Relaxed structures from a DFT study of one Hf atom on free-standing monolayer 1H-WSe2 with two neighbouring Se vacancies in the upper face

They can include metastable forms and reference structures, such as a clean host or a free molecule. Learned potentials proposed many of the starting structures, and made any amorphous part.

A slab (HfSe52W27, net moment 2 μB), relaxed in r2SCAN+rVV10:
80
Lattice="14.8463 8.5715 0 -14.8463 8.5715 0 0 0 17" pbc="T T F"
Se 0.902 15.66 6.614
Se -0.822 1.416 6.708
Se -2.491 15.7 6.838
Se 0.84 4.322 6.891
Se -2.466 4.359 6.869
Se -10.687 7.142 6.921
Se -12.316 9.933 6.871
Se 10.707 9.959 6.92
Se -0.792 12.845 6.919
Se 2.489 12.824 6.911
Se 4.139 4.24 7.043
Se -5.761 4.269 6.988
Se -7.408 7.147 7.01
Se 2.506 7.121 7.017
Se 9.09 7.125 7.032
Se -4.124 7.168 7.003
Se -0.809 7.184 6.97
Se -9.076 10.009 7.044
Se -5.772 10.015 7.049
Se -2.468 10.021 7.006
Se 0.847 9.993 6.986
Se 4.155 9.968 7.014
Se 7.451 9.972 7.025
Se 5.812 12.825 6.978
Se -4.102 12.863 7.024
Se 5.796 7.11 7.059
Se -7.413 12.846 7.063
W -0.682 16.61 8.312
W 0.788 2.291 8.429
W -2.413 2.385 8.46
W -12.508 7.991 8.455
W 0.853 13.94 8.472
W -4.095 5.226 8.623
W -0.824 5.231 8.57
W 10.825 8.087 8.615
W -0.788 10.975 8.644
W 2.486 10.958 8.64
W 4.119 13.806 8.584
W -2.378 13.878 8.599
W -7.41 5.228 8.658
W 2.458 5.188 8.655
W 5.775 5.206 8.726
W -9.087 8.084 8.66
W -5.767 8.093 8.691
W -2.455 8.109 8.66
W 0.844 8.092 8.657
W 4.137 8.078 8.701
W 7.46 8.084 8.707
W -10.797 10.884 8.678
W -7.426 10.945 8.724
W 5.798 10.942 8.675
W 9.132 10.936 8.653
W -4.094 10.967 8.696
W -5.738 13.811 8.706
Se 0.743 4.128 10.221
Se -2.409 4.215 10.234
Se -10.865 7.135 10.217
Se -0.706 12.983 10.235
Se 2.425 12.96 10.224
Se -2.179 15.852 10.248
Hf -0.822 1.233 10.343
Se 4.069 4.219 10.35
Se -5.734 4.278 10.307
Se -7.441 7.126 10.337
Se -4.092 7.117 10.321
Se -0.807 7.106 10.291
Se 2.461 7.097 10.334
Se 9.179 7.166 10.336
Se -12.674 9.767 10.259
Se -2.423 10.021 10.334
Se 0.847 10.013 10.316
Se 4.125 10.017 10.336
Se 7.477 10.01 10.343
Se 10.904 9.991 10.276
Se -4.012 12.915 10.321
Se 5.751 12.874 10.302
Se 5.79 7.132 10.375
Se -9.13 9.963 10.353
Se -5.748 9.997 10.366
Se -7.397 12.853 10.386

A slab (HfSe52W27, net moment 2 μB), relaxed in r2SCAN+rVV10:
80
Lattice="14.8463 8.5715 0 -14.8463 8.5715 0 0 0 17" pbc="T T F"
Hf 0.876 0.506 6.13
Se -1.204 1.643 6.76
Se 0.821 15.28 6.76
Se 12.331 7.12 7.186
Se 2.652 1.531 7.318
Se -2.577 4.436 7.34
Se 0.821 4.356 7.286
Se -10.664 7.105 7.286
Se 2.553 12.695 7.34
Se -0.846 7.22 7.433
Se 10.634 10.056 7.378
Se -0.821 12.754 7.377
Se 5.829 12.801 7.433
Se -5.804 4.308 7.469
Se 4.168 4.305 7.505
Se 2.496 7.13 7.498
Se 5.804 7.117 7.55
Se 9.085 7.146 7.484
Se -7.424 7.169 7.498
Se -4.168 7.21 7.495
Se 4.16 9.929 7.495
Se -9.034 10.03 7.506
Se -5.781 10.04 7.55
Se -2.503 10.014 7.496
Se 0.828 9.963 7.469
Se 7.421 9.969 7.496
Se -4.116 12.867 7.484
Se 7.438 4.295 7.563
W 14.258 8.232 8.366
W 0.384 2.39 8.766
W -12.585 7.71 8.766
W -2.374 2.467 8.863
W 0.949 13.854 8.863
W -0.844 5.255 9
W 10.863 8.147 9.001
W 4.128 13.786 9
W -2.36 13.906 9.001
W 4.106 2.371 9.127
W -7.442 5.241 9.138
W 2.432 5.175 9.102
W -4.153 5.276 9.116
W -9.149 8.092 9.102
W 0.817 8.079 9.138
W -0.811 10.945 9.122
W 2.492 10.909 9.116
W 9.073 10.969 9.122
W 5.771 5.227 9.219
W 9.129 5.271 9.177
W -5.794 8.123 9.191
W -2.487 8.115 9.155
W 4.137 8.064 9.191
W 7.47 8.097 9.187
W 5.784 10.933 9.155
W -7.435 10.957 9.219
W -4.1 10.993 9.187
Se 1.953 1.128 10.37
Se 12.893 7.444 10.433
Se 0.69 4.069 10.63
Se -10.978 7.135 10.63
Se 10.935 10.043 10.645
Se -0.681 13.021 10.645
Se -2.424 4.219 10.667
Se 2.441 12.935 10.667
Se 4.032 4.217 10.827
Se -5.773 4.293 10.8
Se -4.128 7.142 10.829
Se -0.832 7.084 10.768
Se 2.439 7.066 10.803
Se -7.508 7.151 10.803
Se 9.259 7.221 10.777
Se -9.179 9.955 10.827
Se -2.441 10.031 10.832
Se 0.831 9.998 10.8
Se 4.121 9.998 10.829
Se 7.466 10.014 10.832
Se 5.718 12.882 10.768
Se -3.963 12.98 10.777
Se 7.465 4.31 10.87
Se 5.805 7.141 10.869
Se -5.76 10.029 10.869

A slab (HfSe52W27, net moment 2 μB), relaxed in r2SCAN+rVV10:
80
Lattice="14.8463 8.5715 0 -14.8463 8.5715 0 0 0 17" pbc="T T F"
Hf 13.843 7.993 6.193
Se 11.814 6.822 6.772
Se -0.835 1.795 6.869
Se 1.137 15.523 6.87
Se 10.658 10.065 7.23
Se -0.802 12.771 7.231
Se 2.474 1.429 7.324
Se -2.536 4.407 7.287
Se 0.879 4.401 7.298
Se -10.596 7.133 7.298
Se 2.548 12.745 7.287
Se -5.8 4.315 7.395
Se 8.929 7.12 7.366
Se -4.156 7.187 7.437
Se -0.833 7.196 7.396
Se -2.506 9.987 7.413
Se 0.836 9.964 7.395
Se 4.146 9.952 7.437
Se 7.396 9.98 7.413
Se -4.216 12.745 7.366
Se 5.814 12.825 7.396
Se 4.118 4.258 7.476
Se 7.37 4.256 7.474
Se 2.491 7.149 7.457
Se 5.737 7.107 7.482
Se -7.41 7.156 7.457
Se -9.101 10.01 7.476
Se -5.824 9.988 7.482
W 14.617 8.438 8.651
W -2.393 2.401 8.777
W 0.634 2.43 8.833
W -12.425 7.906 8.833
W 10.756 8.132 8.821
W -2.426 13.822 8.821
W 0.882 13.872 8.777
W -0.83 5.234 8.982
W -0.814 10.969 9.015
W 9.092 10.955 9.015
W 4.118 13.809 8.983
W 4.035 2.33 9.097
W -7.427 5.232 9.092
W -4.133 5.248 9.05
W 2.449 5.225 9.1
W 9.076 5.241 9.058
W -9.097 8.082 9.1
W -5.783 8.094 9.143
W -2.481 8.105 9.092
W 0.817 8.096 9.092
W 4.117 8.089 9.143
W 7.411 8.094 9.101
W -4.132 10.944 9.102
W 2.477 10.941 9.05
W 5.778 10.943 9.092
W 5.747 5.215 9.157
W -7.458 10.942 9.157
Se 12.816 7.4 10.146
Se 2.086 1.205 10.539
Se 10.918 9.97 10.525
Se -0.754 13.043 10.525
Se -2.424 4.153 10.596
Se 9.229 7.208 10.641
Se -3.99 12.961 10.641
Se 2.384 12.968 10.596
Se 0.731 4.165 10.663
Se -5.75 4.253 10.725
Se -10.874 7.123 10.664
Se -0.836 7.094 10.722
Se -2.436 10.042 10.741
Se 0.808 10.038 10.725
Se 7.478 10.014 10.741
Se 5.725 12.873 10.722
Se 4.049 4.218 10.79
Se 7.455 4.305 10.792
Se -7.458 7.123 10.784
Se -4.104 7.114 10.77
Se 2.439 7.123 10.784
Se 5.785 7.141 10.807
Se -9.17 9.97 10.79
Se -5.77 10.012 10.807
Se 4.109 10.033 10.77

A slab (HfSe52W27), relaxed in r2SCAN+rVV10:
80
Lattice="14.8463 8.5715 0 -14.8463 8.5715 0 0 0 17" pbc="T T F"
Hf -0.855 14.933 6.203
Se 1.407 15.766 6.562
Se 11.864 7.254 6.964
Se -0.853 1.331 7.083
Se -0.802 12.672 7.089
Se -4.273 12.8 7.248
Se 2.6 12.781 7.189
Se 2.496 1.453 7.31
Se -2.494 4.302 7.306
Se 0.834 4.261 7.319
Se -10.551 7.185 7.314
Se 0.866 9.941 7.334
Se -2.509 9.964 7.343
Se 10.657 10.108 7.307
Se -5.782 4.309 7.413
Se 7.352 4.279 7.445
Se -4.134 7.145 7.413
Se -0.826 7.149 7.372
Se 2.478 7.107 7.425
Se -7.388 7.16 7.433
Se 8.913 7.162 7.388
Se -9.081 10.024 7.446
Se -5.817 9.99 7.438
Se 4.152 9.961 7.413
Se 7.406 9.999 7.431
Se 5.853 12.835 7.368
Se 4.112 4.265 7.452
Se 5.729 7.124 7.467
W -0.688 16.303 8.404
W -2.582 13.906 8.725
W 1.064 14.077 8.651
W 0.656 2.277 8.847
W -12.436 7.947 8.799
W -2.354 2.352 8.852
W 10.676 8.183 8.933
W -0.802 10.943 8.934
W 4.151 13.818 8.934
W -0.829 5.202 8.985
W 9.065 5.241 9.03
W -2.471 8.103 9.048
W 0.82 8.091 9.049
W -4.113 10.991 9.014
W 2.467 10.985 8.985
W -4.101 5.224 9.054
W 2.431 5.187 9.075
W 5.733 5.228 9.138
W -7.415 5.252 9.087
W -9.047 8.116 9.088
W -5.757 8.092 9.107
W 4.091 8.085 9.114
W 7.379 8.108 9.116
W -10.78 10.915 9.082
W -7.448 10.96 9.119
W 5.773 10.967 9.081
W 9.077 10.977 9.061
Se 12.613 7.285 10.323
Se -0.72 13.136 10.291
Se 2.379 13.036 10.54
Se 0.722 4.093 10.633
Se -2.398 4.161 10.641
Se -10.862 7.144 10.606
Se -12.68 9.78 10.553
Se 10.893 10.02 10.616
Se -4.004 12.961 10.602
Se -5.746 4.29 10.741
Se -4.079 7.126 10.741
Se -0.827 7.101 10.69
Se 2.415 7.107 10.749
Se 9.144 7.179 10.69
Se -5.729 10.037 10.739
Se -2.421 10.078 10.665
Se 0.803 10.071 10.662
Se 4.07 10.054 10.723
Se 5.723 12.899 10.708
Se 4.044 4.229 10.773
Se 7.447 4.311 10.765
Se -7.424 7.148 10.773
Se 5.739 7.148 10.797
Se -9.13 9.995 10.778
Se 7.436 10.031 10.761

A slab (HfSe52W27), relaxed in r2SCAN+rVV10:
80
Lattice="14.8463 8.5715 0 -14.8463 8.5715 0 0 0 17" pbc="T T F"
Hf 0.872 0.507 6.132
Se -1.207 1.644 6.76
Se 0.819 15.278 6.755
Se 12.329 7.12 7.185
Se 2.65 1.532 7.314
Se -2.58 4.436 7.337
Se 0.818 4.356 7.283
Se -10.666 7.105 7.284
Se 2.55 12.694 7.337
Se -0.85 7.22 7.431
Se 10.63 10.056 7.375
Se -0.824 12.754 7.376
Se 5.827 12.801 7.431
Se -5.807 4.308 7.467
Se 4.165 4.305 7.504
Se 2.493 7.13 7.496
Se 5.801 7.117 7.548
Se 9.083 7.146 7.482
Se -7.427 7.169 7.497
Se -4.171 7.21 7.493
Se 4.157 9.929 7.493
Se -9.037 10.029 7.504
Se -5.784 10.04 7.548
Se -2.506 10.014 7.495
Se 0.826 9.963 7.467
Se 7.418 9.969 7.495
Se -4.118 12.868 7.482
Se 7.436 4.295 7.561
W 14.257 8.231 8.364
W 0.381 2.39 8.764
W -12.588 7.709 8.763
W -2.379 2.468 8.861
W 0.947 13.855 8.86
W -0.847 5.254 8.998
W 10.861 8.147 8.999
W 4.125 13.786 8.998
W -2.363 13.907 8.999
W 4.103 2.37 9.125
W -7.445 5.241 9.136
W 2.43 5.174 9.1
W -4.156 5.276 9.115
W -9.152 8.091 9.1
W 0.815 8.079 9.136
W -0.814 10.945 9.12
W 2.489 10.909 9.114
W 9.07 10.969 9.12
W 5.768 5.227 9.218
W 9.127 5.271 9.176
W -5.797 8.123 9.19
W -2.49 8.115 9.153
W 4.135 8.064 9.189
W 7.467 8.097 9.186
W 5.781 10.933 9.153
W -7.438 10.957 9.218
W -4.103 10.993 9.186
Se 1.948 1.126 10.368
Se 12.891 7.444 10.431
Se 0.687 4.069 10.628
Se -10.981 7.136 10.628
Se 10.932 10.043 10.643
Se -0.683 13.022 10.642
Se -2.427 4.219 10.666
Se 2.438 12.935 10.665
Se 4.029 4.216 10.825
Se -5.776 4.293 10.798
Se -4.13 7.143 10.827
Se -0.835 7.083 10.766
Se 2.436 7.066 10.801
Se -7.511 7.151 10.801
Se 9.257 7.221 10.775
Se -9.182 9.955 10.825
Se -2.444 10.031 10.831
Se 0.828 9.998 10.798
Se 4.118 9.998 10.827
Se 7.463 10.014 10.831
Se 5.715 12.882 10.766
Se -3.966 12.981 10.775
Se 7.462 4.31 10.868
Se 5.802 7.141 10.867
Se -5.763 10.029 10.867

A slab (HfSe52W27, net moment 2 μB), relaxed in r2SCAN+rVV10:
80
Lattice="14.8463 8.5715 0 -14.8463 8.5715 0 0 0 17" pbc="T T F"
Se 1.544 14.962 6.209
Se -1.115 1.862 6.947
Se -10.429 7.022 7.104
Se -12.521 9.91 7.074
Hf 0.242 16.829 7.096
Se 0.785 4.448 7.209
Se 2.68 12.532 7.224
Se -2.616 4.473 7.327
Se 5.918 12.737 7.328
Se -0.81 12.84 7.254
Se 4.086 4.229 7.386
Se -5.774 4.32 7.429
Se 7.429 4.287 7.444
Se 2.481 7.142 7.416
Se -7.35 7.156 7.405
Se -4.149 7.233 7.443
Se -0.865 7.213 7.402
Se 9.1 7.158 7.431
Se 12.54 7.341 7.441
Se 4.188 9.876 7.41
Se 7.427 9.945 7.437
Se -9.111 9.998 7.373
Se -5.784 10.046 7.446
Se -2.494 10.041 7.418
Se 0.823 9.957 7.388
Se 10.59 10.061 7.352
Se -4.087 12.924 7.414
Se 5.786 7.085 7.452
W -12.329 7.641 8.511
W 1.083 13.826 8.606
W 0.569 2.455 8.698
W -2.572 2.501 8.918
W -10.915 10.808 8.938
W 4.22 13.726 8.861
W -0.874 5.247 8.986
W 2.413 5.187 9.011
W -9.093 8.059 8.986
W 2.524 10.844 9.037
W -0.794 11.006 9.017
W -2.354 13.925 8.992
W -7.423 5.24 9.066
W 5.735 5.174 9.09
W -4.17 5.326 9.101
W 9.11 5.269 9.096
W 4.134 8.034 9.112
W -5.783 8.145 9.117
W 0.816 8.087 9.075
W 7.439 8.062 9.117
W -2.488 8.153 9.103
W 10.764 8.184 9.062
W -7.477 10.946 9.084
W 5.791 10.901 9.081
W -4.112 11.019 9.091
W 9.04 10.981 9.095
W 13.714 8.936 9.194
Se -12.892 9.544 10.262
Se -10.9 7.062 10.509
Se 2.488 12.924 10.499
Se -0.555 13.099 10.491
Se 0.721 4.107 10.584
Se 3.996 4.109 10.657
Se -2.472 4.286 10.693
Se -0.835 7.116 10.72
Se 2.438 7.059 10.732
Se -7.493 7.164 10.727
Se 12.575 7.322 10.75
Se -9.26 9.949 10.653
Se 0.816 10.022 10.718
Se -2.43 10.1 10.738
Se 10.778 10.073 10.709
Se -7.43 12.844 10.748
Se 5.738 12.856 10.685
Se -3.99 12.966 10.707
Se -5.802 4.324 10.767
Se 5.77 7.067 10.775
Se -4.133 7.212 10.791
Se 9.147 7.174 10.756
Se 4.131 9.96 10.764
Se 7.423 9.981 10.775
Se -5.796 10.064 10.763

A slab (HfSe52W27, net moment 2 μB), relaxed in r2SCAN+rVV10:
80
Lattice="14.8463 8.5715 0 -14.8463 8.5715 0 0 0 17" pbc="T T F"
Se 1.061 15.618 6.591
Se -0.766 1.402 6.729
Se -2.441 4.518 6.685
Se -10.449 7.026 6.689
Se 0.86 4.363 6.802
Se 12.14 7.072 6.814
Se 2.592 12.772 6.799
Se -5.697 4.243 6.9
Se 8.851 7 6.869
Se -7.313 7.119 6.904
Se 2.492 7.138 6.943
Se -4.095 7.22 6.912
Se -0.783 7.261 6.885
Se 4.179 9.944 6.928
Se 7.473 9.919 6.949
Se 10.779 9.945 6.927
Se -12.398 9.965 6.885
Se -9.094 9.974 6.949
Se 0.863 10.037 6.912
Se -2.459 10.068 6.928
Se 5.907 12.76 6.883
Se -0.778 12.902 6.854
Se 4.103 4.21 6.975
Se 5.715 7.069 6.991
Se -5.784 10.015 6.955
Se -7.498 12.78 6.991
Se -4.169 12.849 6.97
W -12.078 7.853 8.325
W -2.33 2.792 8.396
W 0.999 13.849 8.389
W 0.646 2.531 8.451
W -4.056 5.277 8.535
W -0.791 5.317 8.502
W -9.009 8.017 8.549
W 12.664 8.872 8.453
W -2.429 13.828 8.548
W 4.228 13.77 8.472
W -7.331 5.205 8.559
W 2.437 5.209 8.596
W 8.979 5.194 8.646
W 10.388 7.82 8.596
W 7.377 8.02 8.647
W -5.735 8.108 8.602
W 0.853 8.139 8.583
W 4.106 8.077 8.633
W -2.436 8.156 8.577
W -10.804 10.852 8.597
W -7.459 10.888 8.643
W 5.834 10.891 8.592
W 9.132 10.919 8.578
W -4.124 10.956 8.617
W -0.777 11.026 8.562
W 2.543 10.957 8.56
W 5.713 5.166 8.665
Hf 0.267 16.746 8.751
Se -12.716 9.733 10.104
Se 10.964 9.983 10.117
Se -5.679 4.262 10.222
Se 0.742 4.262 10.236
Se -2.385 4.381 10.25
Se -10.665 7.041 10.192
Se -7.371 7.1 10.242
Se 12.38 7.147 10.249
Se -4.07 7.162 10.238
Se -0.794 7.19 10.226
Se 0.864 10.063 10.232
Se 5.835 12.831 10.202
Se -4.084 12.874 10.247
Se 2.538 12.941 10.154
Se -0.66 13.02 10.152
Se 4.027 4.172 10.287
Se 2.443 7.122 10.273
Se 5.704 7.095 10.317
Se -9.147 9.895 10.262
Se -5.762 9.985 10.295
Se 4.151 10.012 10.271
Se 7.492 9.977 10.272
Se -2.414 10.063 10.251
Se -7.486 12.766 10.326
Se 8.918 7.031 10.409

A slab (HfSe52W27, net moment 2 μB), relaxed in r2SCAN+rVV10:
80
Lattice="14.8463 8.5715 0 -14.8463 8.5715 0 0 0 17" pbc="T T F"
Se -1.001 2.328 6.234
Se 1.228 15.131 6.46
Hf -0.054 0.132 6.824
Se 0.861 4.513 7.132
Se -12.504 9.892 7.136
Se -10.647 7.075 7.188
Se -2.61 4.489 7.283
Se -0.857 7.256 7.346
Se 10.747 9.992 7.291
Se 2.581 12.617 7.256
Se -0.818 12.792 7.33
Se 5.848 12.778 7.333
Se 4.126 4.246 7.36
Se -5.781 4.299 7.374
Se 5.815 7.097 7.438
Se 9.152 7.131 7.429
Se -7.429 7.158 7.396
Se -4.174 7.227 7.408
Se 2.51 7.169 7.391
Se 4.189 9.916 7.4
Se -9.13 10.01 7.369
Se -5.802 10.036 7.448
Se -2.508 10.03 7.426
Se 0.827 9.972 7.395
Se 7.471 9.951 7.404
Se -7.406 12.853 7.45
Se -4.074 12.897 7.456
Se -2.171 15.843 7.549
W 0.528 2.523 8.588
W -12.593 7.668 8.64
W -2.272 2.414 8.712
W 0.989 13.799 8.756
W 3.927 2.294 8.914
W -0.839 5.278 8.896
W 4.138 13.75 8.902
W -7.434 5.226 9.038
W 2.451 5.203 8.983
W -4.178 5.302 9.045
W -9.17 8.083 8.986
W 10.855 8.114 9.048
W 2.52 10.87 9.044
W 9.134 10.959 9.021
W 5.749 5.185 9.086
W -5.814 8.122 9.096
W -2.496 8.126 9.078
W 0.825 8.083 9.05
W 4.157 8.056 9.09
W 7.483 8.067 9.089
W -7.488 10.94 9.092
W -0.805 10.948 9.058
W 5.815 10.915 9.057
W -4.13 10.982 9.112
W -5.733 13.826 9.112
W -2.338 13.842 9.07
W 14.12 8.736 9.268
Se -13.319 9.437 10.383
Se 0.725 4.124 10.515
Se -2.416 4.201 10.528
Se -10.991 7.111 10.514
Se -9.296 9.963 10.648
Se 10.975 10.075 10.573
Se 2.476 12.901 10.583
Se -0.606 12.975 10.614
Se 3.998 4.137 10.655
Se -5.776 4.278 10.711
Se -7.533 7.146 10.698
Se -0.832 7.089 10.681
Se 2.46 7.069 10.705
Se 9.186 7.185 10.743
Se 0.84 9.979 10.726
Se 4.164 9.974 10.744
Se 7.505 9.998 10.718
Se 5.737 12.862 10.671
Se 5.803 7.095 10.751
Se -4.145 7.162 10.755
Se -5.823 10.019 10.766
Se -2.458 10.032 10.756
Se -7.436 12.842 10.757
Se -4.03 12.911 10.751
Se -2.273 15.825 10.757
